First-principles data

Ba2Ga4Te3Se5 (space group Pm)
functional: PET-OMat-S (machine-learned potential)
transverse wave speed c_T in a polycrystalline solid: 1.655 km/s
Debye temperature Θ_D from the average sound velocity: 170.9 K

SnPbSi2O8 (space group Cmmm)
functional: PBEsol
transverse wave speed c_T in a polycrystalline solid: 3.968 km/s
Debye temperature Θ_D from the average sound velocity: 604.6 K

InGaBSb3 (space group Cm)
functional: PBEsol
transverse wave speed c_T in a polycrystalline solid: 2.396 km/s
Debye temperature Θ_D from the average sound velocity: 266.9 K

Ag3TaS2Te2 (space group C2)
functional: PBEsol
transverse wave speed c_T in a polycrystalline solid: 1.104 km/s
Debye temperature Θ_D from the average sound velocity: 125.5 K

Na2Ga2TeSe3 (space group C2)
functional: HISS
transverse wave speed c_T in a polycrystalline solid: 1.678 km/s
Debye temperature Θ_D from the average sound velocity: 184.7 K

KRbCl2F2 (space group Cmcm)
functional: PBEsol
transverse wave speed c_T in a polycrystalline solid: 1.758 km/s
Debye temperature Θ_D from the average sound velocity: 206.1 K

Ba2Au4AlGaGe2 (space group C222)
functional: PET-OMat-S (machine-learned potential)
transverse wave speed c_T in a polycrystalline solid: 1.407 km/s
Debye temperature Θ_D from the average sound velocity: 163.7 K

Sc6Si2GeSe3 (space group C2/m)
functional: PET-OMat-S (machine-learned potential)
transverse wave speed c_T in a polycrystalline solid: 3.160 km/s
Debye temperature Θ_D from the average sound velocity: 380.2 K

Ni3AuIn8 (space group Pm-3m)
functional: r2SCAN
transverse wave speed c_T in a polycrystalline solid: 1.869 km/s
Debye temperature Θ_D from the average sound velocity: 227.9 K

CuAgBi2O4 (space group C2/m)
functional: PBEsol0
transverse wave speed c_T in a polycrystalline solid: 1.592 km/s
Debye temperature Θ_D from the average sound velocity: 206.6 K

YTlTeS (space group C2/m)
functional: PBEsol
transverse wave speed c_T in a polycrystalline solid: 1.927 km/s
Debye temperature Θ_D from the average sound velocity: 208.7 K

Cu2AlGaI8 (space group C2)
functional: PET-MAD-S 1.6 (machine-learned potential)
transverse wave speed c_T in a polycrystalline solid: 1.293 km/s
Debye temperature Θ_D from the average sound velocity: 127.7 K

Ti3Ta2NbW3Al3 (space group Imm2)
functional: SevenNet-0 (machine-learned potential)
transverse wave speed c_T in a polycrystalline solid: 1.298 km/s
Debye temperature Θ_D from the average sound velocity: 172.9 K

Sr3CaRuN4 (space group P1)
functional: SevenNet-0 (machine-learned potential)
remark: doubtful: it relaxed to a cell whose proportions differ from the given one's by over 8%
transverse wave speed c_T in a polycrystalline solid: 1.789 km/s
Debye temperature Θ_D from the average sound velocity: 228.6 K

Sn3GeRuP4 (space group P1)
functional: PET-MAD-S 1.6 (machine-learned potential)
transverse wave speed c_T in a polycrystalline solid: 3.110 km/s
Debye temperature Θ_D from the average sound velocity: 371.7 K

Y6AsPSe4 (space group C2/m)
functional: PET-OMAD-S (machine-learned potential)
transverse wave speed c_T in a polycrystalline solid: 2.612 km/s
Debye temperature Θ_D from the average sound velocity: 306.1 K

SrPtSe6 (space group P-1)
functional: r2SCAN
transverse wave speed c_T in a polycrystalline solid: 1.368 km/s
Debye temperature Θ_D from the average sound velocity: 143.4 K

MgCdSc8Zr2 (space group I4/mmm)
functional: PET-MAD-S 1.6 (machine-learned potential)
transverse wave speed c_T in a polycrystalline solid: 2.571 km/s
Debye temperature Θ_D from the average sound velocity: 295.9 K

Mg4STe3 (space group Amm2)
functional: LDA
transverse wave speed c_T in a polycrystalline solid: 1.938 km/s
Debye temperature Θ_D from the average sound velocity: 210.4 K

Mn4Zn3GaGe4 (space group Amm2)
functional: MACE-MPA-0 (machine-learned potential)
transverse wave speed c_T in a polycrystalline solid: 2.344 km/s
Debye temperature Θ_D from the average sound velocity: 316.7 K

MgZnCd2Te4 (space group Cm)
functional: revPBE0
transverse wave speed c_T in a polycrystalline solid: 1.780 km/s
Debye temperature Θ_D from the average sound velocity: 183.3 K

Rb2Mg2H4ClF (space group I4/mmm)
functional: HSE06
transverse wave speed c_T in a polycrystalline solid: 3.049 km/s
Debye temperature Θ_D from the average sound velocity: 397.6 K

BaSr3Te4 (space group Cmmm)
functional: PBEsol
transverse wave speed c_T in a polycrystalline solid: 2.018 km/s
Debye temperature Θ_D from the average sound velocity: 199.4 K

Pd7Au (space group C2/m)
functional: PET-MAD-S 1.6 (machine-learned potential)
transverse wave speed c_T in a polycrystalline solid: 1.748 km/s
Debye temperature Θ_D from the average sound velocity: 236.8 K

Y2CrN (space group R-3m)
functional: HSE06
transverse wave speed c_T in a polycrystalline solid: 2.925 km/s
Debye temperature Θ_D from the average sound velocity: 350.9 K

HfCu3Se2S2 (space group Cmm2)
functional: PET-MAD-S 1.6 (machine-learned potential)
transverse wave speed c_T in a polycrystalline solid: 1.794 km/s
Debye temperature Θ_D from the average sound velocity: 212.1 K

Al7As5Sb2 (space group I-4m2)
functional: PBEsol
transverse wave speed c_T in a polycrystalline solid: 3.026 km/s
Debye temperature Θ_D from the average sound velocity: 345.0 K

In3AlSbP3 (space group Pm)
functional: PET-OMAD-S (machine-learned potential)
transverse wave speed c_T in a polycrystalline solid: 2.308 km/s
Debye temperature Θ_D from the average sound velocity: 259.7 K

Ta10AgAu (space group C2/m)
functional: PET-OMat-S (machine-learned potential)
transverse wave speed c_T in a polycrystalline solid: 1.868 km/s
Debye temperature Θ_D from the average sound velocity: 238.6 K

AlNbO4 (space group P2/c)
functional: PBEsol
transverse wave speed c_T in a polycrystalline solid: 4.254 km/s
Debye temperature Θ_D from the average sound velocity: 657.1 K

Cd3HgZn2TeSe5 (space group Cm)
functional: PBEsol
transverse wave speed c_T in a polycrystalline solid: 1.731 km/s
Debye temperature Θ_D from the average sound velocity: 192.7 K

Ta8SiC3 (space group P-3m1)
functional: PBEsol
transverse wave speed c_T in a polycrystalline solid: 2.690 km/s
Debye temperature Θ_D from the average sound velocity: 366.6 K